Relaxed structures from a DFT study of Au on B's site at the As core of the 30° Shockley partial in BAs (F-43m)

They can include metastable forms and reference structures, such as a clean host or a free molecule. Learned potentials proposed many of the starting structures, and made any amorphous part.

The defect in the dipole's cell (As288AuB287), relaxed in r2SCAN:
576
Lattice="18.0959 -16.6167 0.8433 17.1672 16.6167 -0.6945 0 0 13.5337" pbc="T T T"
As 10.589 8.006 -0.268
B 24.259 8.636 -0.211
B 12.551 8.673 -0.166
As 14.529 5.178 -0.106
As 20.4 5.178 -0.09
B 16.485 5.865 -0.086
B 22.338 5.875 -0.136
As 16.466 7.937 -0.102
As 22.319 7.935 -0.147
B 18.42 8.622 -0.099
As 12.56 10.743 -0.147
As 18.423 10.691 -0.077
B 14.532 11.412 -0.085
B 20.374 11.374 -0.097
As 12.644 2.398 -0.049
As 18.515 2.413 -0.013
Au 8.435 2.954 -0.045
B 14.589 3.105 -0.044
B 20.447 3.11 -0.042
As 20.394 13.442 -0.042
As 14.575 13.482 -0.019
B 16.548 14.17 0.005
As 16.668 -0.353 0.097
B 12.805 0.326 0.094
B 18.596 0.342 0.073
B 22.655 -2.403 0.224
As 10.912 -0.402 0.174
B 10.943 -2.482 0.264
As 24.708 -5.841 0.375
B 9.051 -5.301 0.403
As 9.05 -3.28 0.399
As 26.688 -3.011 0.42
As 7.09 -5.939 0.498
B 26.683 -5.122 0.469
B 5.166 -2.5 0.615
As 5.204 -0.411 0.747
B 28.708 -2.37 0.773
B 3.329 0.343 0.823
As 34.77 -0.354 0.967
B 32.854 0.354 1.015
As 3.513 2.427 1.004
B 5.519 3.1 1.046
As 5.601 5.187 1.126
As 28.853 -0.292 1.153
B 29.112 3.186 1.293
As 29.138 5.234 1.322
B 7.582 5.896 1.309
B 25.252 5.912 1.443
B 9.571 8.677 1.39
As 27.18 2.523 1.486
As 11.569 5.171 1.502
As 23.322 5.194 1.542
As 13.523 7.952 1.543
As 25.24 7.958 1.451
As 21.437 2.422 1.649
B 23.361 3.128 1.584
As 17.474 5.175 1.615
B 13.532 5.87 1.565
B 19.42 5.864 1.602
As 19.398 7.931 1.589
B 15.487 8.633 1.586
B 21.344 8.618 1.558
As 15.496 10.708 1.608
As 21.343 10.68 1.576
B 17.459 11.392 1.625
As 8.108 -0.553 1.746
B 21.534 0.351 1.732
As 9.873 2.237 1.724
As 15.588 2.411 1.678
B 11.712 3.082 1.657
B 17.528 3.104 1.667
As 17.496 13.466 1.686
B 19.453 14.157 1.676
As 15.786 -14.172 1.85
B 17.742 -13.473 1.838
As 13.758 -0.367 1.82
As 19.603 -0.348 1.766
As 25.397 -0.291 1.753
B 15.685 0.339 1.782
As 17.796 -11.402 1.901
B 19.758 -10.713 1.915
As 19.779 -8.637 1.944
B 15.866 -7.945 1.944
As 15.852 -5.878 1.936
B 17.798 -5.185 1.923
As 17.755 -3.114 1.878
B 13.843 -2.438 1.896
B 19.698 -2.42 1.873
B 9.97 0.228 1.905
B 13.913 -10.699 1.956
As 13.92 -8.638 1.976
B 21.744 -7.947 1.985
As 21.738 -5.868 1.971
B 11.948 -5.217 1.995
B 23.699 -5.165 2.034
As 11.919 -3.153 1.962
As 23.666 -3.087 1.965
B 25.62 -2.353 2.021
As 25.69 -8.628 2.143
B 10.023 -7.981 2.078
As 10.016 -5.932 2.087
B 8.072 -2.564 2.083
As 27.68 -5.842 2.208
B 6.121 -5.261 2.216
B 27.166 0.572 2.173
As 6.134 -3.211 2.253
B 29.668 -5.184 2.376
As 29.707 -3.106 2.45
B 6.348 0.312 2.396
B 31.71 -2.437 2.525
As 2.375 -0.365 2.498
B 0.459 0.349 2.547
As 31.902 -0.352 2.692
As 6.571 2.378 2.737
B 30.025 0.352 2.774
As 30.077 2.454 2.925
As 8.594 5.131 3.039
B 28.167 5.922 3.035
B 8.616 3.009 3.138
B 26.206 3.287 3.138
As 26.207 5.29 3.132
As 10.557 7.956 3.116
B 10.563 5.857 3.154
B 22.345 5.872 3.246
As 22.323 7.934 3.237
B 12.531 8.642 3.219
B 24.267 8.622 3.173
As 12.544 10.727 3.24
As 24.326 2.459 3.279
B 20.455 3.108 3.34
As 14.535 5.177 3.28
As 20.405 5.176 3.293
B 16.489 5.868 3.298
As 16.469 7.939 3.281
B 18.424 8.626 3.285
As 18.43 10.697 3.305
B 14.521 11.402 3.303
B 20.384 11.383 3.285
As 20.417 13.456 3.336
B 24.361 0.37 3.392
As 12.696 2.399 3.363
As 18.522 2.413 3.371
B 14.622 3.102 3.369
As 14.563 13.477 3.372
B 16.536 14.167 3.395
As 18.688 -14.177 3.521
B 20.658 -13.478 3.545
As 16.688 -0.353 3.478
As 22.477 -0.334 3.461
B 12.765 0.32 3.511
B 18.619 0.343 3.453
B 14.844 -13.464 3.57
As 14.879 -11.396 3.626
As 20.733 -11.405 3.605
B 16.829 -10.706 3.604
As 16.842 -8.636 3.63
B 18.796 -7.946 3.632
As 18.785 -5.874 3.624
B 14.871 -5.193 3.63
B 20.739 -5.183 3.644
As 14.832 -3.125 3.589
As 20.695 -3.111 3.59
B 16.766 -2.424 3.559
B 22.641 -2.403 3.612
As 10.85 -0.456 3.612
B 22.716 -10.727 3.658
As 11.004 -8.651 3.745
As 22.735 -8.638 3.691
B 12.945 -7.954 3.681
As 12.934 -5.895 3.676
B 10.947 -2.498 3.68
B 24.703 -7.93 3.798
As 24.71 -5.84 3.763
B 9.028 -5.242 3.794
As 9.019 -3.176 3.795
As 26.702 -3.025 3.798
As 7.091 -5.939 3.884
B 26.689 -5.129 3.851
B 5.207 -2.481 3.985
B 27.228 0.567 3.997
B 28.735 -2.387 4.135
As 5.345 -0.392 4.091
B 3.413 0.34 4.173
As 34.743 -0.356 4.376
As 28.984 -0.316 4.414
B 32.822 0.352 4.428
As 3.557 2.427 4.366
B 5.563 3.104 4.426
As 5.603 5.186 4.517
B 29.129 3.195 4.643
As 27.211 2.515 4.716
As 29.144 5.238 4.695
B 7.59 5.849 4.684
B 9.567 8.665 4.773
As 9.638 2.346 4.938
As 11.565 5.165 4.886
As 23.32 5.195 4.934
B 13.532 5.863 4.949
B 25.251 5.913 4.856
As 13.518 7.943 4.925
As 25.24 7.958 4.854
B 21.344 8.617 4.94
As 25.524 -0.277 5.013
As 21.433 2.422 5.042
B 11.613 3.08 4.976
B 23.355 3.13 4.976
As 17.478 5.175 4.999
B 19.422 5.865 4.985
As 19.398 7.931 4.971
B 15.485 8.628 4.968
As 15.497 10.703 4.99
As 21.339 10.677 4.96
B 17.46 11.39 5.006
B 21.515 0.351 5.141
As 15.609 2.411 5.069
B 17.542 3.105 5.059
As 17.501 13.464 5.063
B 19.461 14.159 5.051
As 15.777 -14.173 5.242
B 17.735 -13.473 5.229
As 13.783 -0.369 5.19
As 19.593 -0.349 5.169
B 15.703 0.338 5.157
As 17.793 -11.401 5.285
B 13.916 -10.695 5.335
B 19.758 -10.71 5.299
As 19.779 -8.634 5.327
B 15.866 -7.944 5.328
As 15.852 -5.878 5.321
B 17.797 -5.185 5.308
As 11.931 -3.17 5.35
As 17.753 -3.115 5.264
As 23.679 -3.074 5.344
B 13.85 -2.441 5.279
B 19.695 -2.42 5.26
B 9.81 0.286 5.271
As 13.922 -8.636 5.36
B 21.745 -7.946 5.368
As 21.741 -5.864 5.354
B 11.955 -5.228 5.382
B 23.705 -5.156 5.416
B 25.645 -2.34 5.385
As 25.697 -8.659 5.514
B 10.024 -7.984 5.452
As 10.02 -5.938 5.453
As 27.675 -5.849 5.593
B 6.114 -5.264 5.601
As 6.116 -3.214 5.648
B 8.045 -2.568 5.552
B 29.658 -5.185 5.765
As 29.691 -3.1 5.844
B 6.234 0.331 5.845
B 31.688 -2.433 5.916
As 8.036 -0.565 5.919
As 2.41 -0.364 5.853
B 0.492 0.349 5.908
As 31.8 -0.341 6.106
As 6.526 2.396 6.146
B 29.852 0.385 6.196
As 30.025 2.466 6.314
As 8.575 5.142 6.439
B 28.174 5.909 6.417
B 8.563 3.035 6.505
B 26.269 3.117 6.51
As 26.242 5.199 6.509
B 10.555 5.853 6.538
As 10.554 7.953 6.499
B 22.339 5.874 6.631
As 22.32 7.934 6.62
B 12.53 8.636 6.6
B 24.26 8.633 6.555
As 12.545 10.721 6.619
B 24.512 0.383 6.74
As 12.639 2.401 6.708
As 24.349 2.442 6.655
B 14.589 3.106 6.728
B 20.452 3.11 6.729
As 14.532 5.178 6.661
As 20.402 5.178 6.678
B 16.488 5.866 6.681
As 16.467 7.937 6.665
B 18.422 8.623 6.668
As 18.425 10.694 6.689
B 14.522 11.398 6.681
B 20.377 11.378 6.669
As 20.399 13.449 6.721
As 14.568 13.473 6.747
As 22.559 -0.333 6.821
B 18.6 0.342 6.843
As 18.521 2.413 6.76
B 16.542 14.165 6.769
As 18.705 -14.177 6.893
B 20.681 -13.48 6.91
B 16.763 -2.426 6.946
As 10.911 -0.395 6.938
As 16.673 -0.355 6.868
B 12.805 0.329 6.862
B 14.814 -13.47 6.955
As 14.869 -11.399 7.009
As 20.736 -11.405 6.985
B 16.823 -10.707 6.987
B 22.714 -10.727 7.045
As 16.84 -8.636 7.013
B 18.795 -7.944 7.015
As 18.786 -5.872 7.006
B 14.868 -5.194 7.016
B 20.742 -5.18 7.025
As 14.829 -3.125 6.976
As 20.702 -3.106 6.97
B 10.943 -2.481 7.037
B 22.654 -2.399 6.99
As 10.999 -8.653 7.129
As 22.734 -8.64 7.074
B 12.944 -7.96 7.068
As 12.931 -5.901 7.064
As 24.709 -5.848 7.141
B 24.707 -7.949 7.17
B 9.053 -5.307 7.171
B 26.682 -5.126 7.235
As 9.053 -3.287 7.17
As 26.687 -3.013 7.187
As 7.091 -5.943 7.264
B 5.173 -2.48 7.37
B 28.707 -2.372 7.539
As 5.221 -0.377 7.499
B 3.335 0.348 7.584
As 34.764 -0.357 7.728
B 32.85 0.353 7.778
As 3.53 2.433 7.756
B 5.542 3.11 7.828
As 28.852 -0.293 7.92
As 5.591 5.192 7.913
B 29.111 3.186 8.06
As 29.138 5.234 8.089
B 7.578 5.86 8.079
B 25.253 5.911 8.211
As 25.24 7.958 8.218
B 9.566 8.666 8.154
As 9.649 2.362 8.28
As 27.18 2.523 8.253
As 11.566 5.175 8.268
As 23.323 5.194 8.309
B 13.533 5.867 8.331
As 13.518 7.947 8.309
B 21.344 8.617 8.324
As 21.34 10.678 8.341
As 15.582 2.411 8.442
As 21.44 2.422 8.418
B 11.61 3.095 8.352
B 17.526 3.105 8.437
B 23.363 3.128 8.353
As 17.474 5.175 8.382
B 19.42 5.864 8.369
As 19.397 7.93 8.355
B 15.484 8.629 8.351
As 15.493 10.705 8.374
B 17.456 11.39 8.391
As 17.492 13.463 8.449
B 19.448 14.154 8.438
As 8.087 -0.57 8.519
As 19.605 -0.349 8.534
As 25.397 -0.291 8.519
B 15.684 0.341 8.55
B 21.535 0.352 8.5
As 15.778 -14.172 8.61
B 17.729 -13.472 8.593
As 17.757 -3.115 8.646
B 19.7 -2.42 8.64
As 13.755 -0.363 8.585
B 9.901 0.306 8.591
As 17.792 -11.401 8.664
B 13.913 -10.7 8.723
B 19.755 -10.708 8.677
As 13.921 -8.64 8.744
As 19.776 -8.634 8.708
B 15.866 -7.946 8.712
B 21.74 -7.945 8.749
As 15.854 -5.88 8.704
As 21.736 -5.866 8.735
B 17.799 -5.185 8.691
As 11.918 -3.151 8.727
As 23.665 -3.083 8.727
B 13.841 -2.436 8.665
B 10.024 -7.983 8.846
B 11.948 -5.218 8.764
B 23.696 -5.158 8.793
B 25.619 -2.352 8.786
As 25.692 -8.651 8.899
As 10.016 -5.934 8.856
B 8.066 -2.576 8.851
B 27.166 0.572 8.94
As 27.677 -5.849 8.972
B 6.119 -5.264 8.977
As 6.126 -3.216 9.011
B 29.664 -5.19 9.142
As 29.705 -3.11 9.215
B 6.33 0.304 9.174
B 31.708 -2.439 9.29
As 2.365 -0.368 9.253
B 0.451 0.348 9.304
As 31.901 -0.354 9.457
B 30.025 0.351 9.539
As 6.526 2.376 9.517
As 30.077 2.454 9.692
As 8.574 5.158 9.823
B 28.168 5.922 9.802
B 8.556 3.04 9.872
B 26.208 3.287 9.906
As 26.208 5.29 9.899
B 10.555 5.86 9.92
As 10.554 7.962 9.884
B 24.267 8.624 9.939
As 24.327 2.459 10.047
As 14.53 5.18 10.045
B 22.345 5.873 10.013
As 16.466 7.937 10.047
As 22.322 7.934 10.003
B 12.53 8.642 9.985
As 12.544 10.728 10.006
As 12.63 2.403 10.086
As 18.52 2.413 10.137
B 14.583 3.108 10.113
B 20.455 3.108 10.107
As 20.405 5.176 10.06
B 16.486 5.865 10.064
B 18.421 8.622 10.05
As 18.425 10.691 10.071
B 14.521 11.401 10.069
B 20.376 11.374 10.05
As 20.404 13.441 10.099
As 14.563 13.477 10.138
As 16.686 -0.353 10.244
As 22.478 -0.334 10.229
B 18.618 0.343 10.219
B 24.362 0.37 10.159
B 16.537 14.167 10.16
As 18.669 -14.176 10.266
B 14.844 -13.464 10.335
B 20.625 -13.474 10.276
B 16.766 -2.424 10.326
As 10.819 -0.406 10.327
B 12.745 0.332 10.266
As 14.879 -11.397 10.392
As 20.722 -11.401 10.367
B 16.828 -10.707 10.37
B 22.704 -10.716 10.433
As 16.842 -8.637 10.397
B 12.946 -7.954 10.448
B 18.796 -7.946 10.399
As 12.934 -5.894 10.442
As 18.785 -5.874 10.391
B 14.871 -5.192 10.396
B 20.739 -5.183 10.41
As 14.831 -3.124 10.355
As 20.696 -3.111 10.357
B 10.927 -2.475 10.421
B 22.641 -2.403 10.377
As 11.005 -8.652 10.513
As 22.728 -8.63 10.455
B 24.696 -7.914 10.541
As 24.706 -5.831 10.513
As 7.088 -5.937 10.649
B 9.027 -5.241 10.561
B 26.687 -5.125 10.613
As 9.01 -3.173 10.564
As 26.702 -3.023 10.562
B 5.187 -2.51 10.739
As 5.299 -0.442 10.837
B 27.228 0.568 10.764
B 28.736 -2.386 10.9
B 3.386 0.333 10.926
As 34.743 -0.356 11.141
As 3.483 2.429 11.086
B 5.439 3.107 11.144
As 28.986 -0.315 11.18
B 32.823 0.352 11.194
As 5.592 5.195 11.287
B 29.132 3.194 11.411
B 7.572 5.938 11.437
As 27.213 2.515 11.484
As 29.145 5.238 11.462
B 9.568 8.685 11.536
As 9.683 2.303 11.555
B 25.251 5.915 11.623
As 25.239 7.96 11.621
B 11.597 3.095 11.749
B 23.356 3.13 11.743
As 11.559 5.186 11.654
As 23.32 5.195 11.701
B 13.531 5.867 11.714
As 19.396 7.93 11.738
As 13.521 7.951 11.693
B 15.487 8.629 11.734
B 21.342 8.616 11.707
As 21.336 10.676 11.727
As 25.525 -0.277 11.78
As 15.587 2.412 11.822
As 21.433 2.422 11.809
B 17.528 3.105 11.816
As 17.474 5.175 11.764
B 19.42 5.864 11.751
As 15.498 10.705 11.757
B 17.46 11.39 11.773
As 17.501 13.464 11.831
B 19.461 14.155 11.819
As 13.77 -0.364 11.949
As 19.592 -0.349 11.936
B 15.693 0.34 11.917
B 21.515 0.351 11.907
As 15.778 -14.173 12.007
B 17.736 -13.473 11.99
As 17.753 -3.115 12.03
B 13.845 -2.436 12.039
B 19.695 -2.42 12.027
B 9.794 0.285 12.033
As 17.791 -11.401 12.052
B 13.917 -10.696 12.102
B 19.754 -10.709 12.066
As 13.922 -8.636 12.127
As 19.778 -8.634 12.094
B 15.867 -7.945 12.095
B 21.743 -7.942 12.135
As 15.852 -5.878 12.088
As 21.74 -5.863 12.12
B 11.95 -5.218 12.139
B 17.797 -5.185 12.075
As 11.921 -3.152 12.102
As 23.68 -3.074 12.109
B 10.024 -7.983 12.219
As 10.017 -5.935 12.219
B 23.705 -5.157 12.178
B 25.645 -2.34 12.151
As 25.68 -8.606 12.253
B 8.038 -2.552 12.319
As 27.677 -5.836 12.356
B 6.112 -5.263 12.368
As 6.109 -3.215 12.413
B 29.662 -5.176 12.531
As 29.694 -3.094 12.61
As 2.405 -0.367 12.62
B 6.128 0.253 12.582
B 31.692 -2.429 12.683
As 8.002 -0.539 12.69
B 0.489 0.349 12.675
As 6.246 2.276 12.783
As 31.804 -0.339 12.874
B 29.855 0.386 12.963
As 30.029 2.467 13.082
As 8.604 5.367 13.145
B 28.174 5.91 13.184
B 26.269 3.117 13.277
As 26.242 5.2 13.275
B 10.577 5.937 13.299
As 24.349 2.442 13.422
B 24.512 0.383 13.507
As 22.559 -0.334 13.589
As 18.7 -14.178 13.661
B 14.821 -13.47 13.724
B 20.671 -13.482 13.675
As 14.825 -3.124 13.739
As 20.702 -3.106 13.738
B 16.76 -2.425 13.71
As 14.87 -11.399 13.777
As 20.732 -11.406 13.752
B 16.824 -10.709 13.755
B 22.707 -10.722 13.81
As 16.841 -8.637 13.781
As 22.732 -8.636 13.84
B 12.942 -7.956 13.831
B 18.796 -7.946 13.783
As 12.928 -5.894 13.826
As 18.787 -5.873 13.774
B 14.867 -5.192 13.78
B 20.742 -5.18 13.793
As 10.999 -8.652 13.896
B 24.704 -7.936 13.937
